DFT results

- Sc<sub>4</sub>Bi<sub>3</sub>Se [Cmmm]: r2SCAN+rVV10 bulk modulus 70 GPa
- Li<sub>3</sub>ScCl<sub>6</sub> [C2]: diffusion Monte Carlo on cohesion (with LDA's fixed nodes, against r2SCAN) DMC correction to the cohesive energy 0.02 eV/atom
- CsBaPS<sub>4</sub> [Pnma]: r²SCAN bulk modulus 22 GPa
- Zr<sub>2</sub>Ni<sub>3</sub> [Fdd2]: r²SCAN D<sub>calc</sub> 7.92 g/cc, E<sub>compound</sub> − E<sub>competing</sub> phases 54 meV/atom, E<sub>coh</sub> 5.46 eV/atom, N(E<sub>F</sub>) 0.657 per eV per atom; vs experiment: Zr2Ni3 (amorphous): density 7.81 g/cm³